Computed values

Calculations on a neutral Ca-on-Ba antisite (CaBa) (site 1 of 2) in 6H-perovskite Ru2CaBa3O9 (30-site supercell) with PBEsol+DMFT (remark: not the ground state; doubtful: the result may owe much to the strain of another method's geometry) yield a largest lasting magnetic moment of any d shell in the paramagnetic regime of 1.607 Bohr magnetons and a highest instantaneous on-site magnetic moment of the d electrons of 2.154 Bohr magnetons.
Calculations on a Si-on-C substitution (SiC) (site 1 of 2) in NbHf4C2N3 (space group Cm, monoclinic) (sublattice concentration 1/6) with PET-MAD-S 1.6 (machine-learned potential) yield a substitutional energy of 3.72 eV.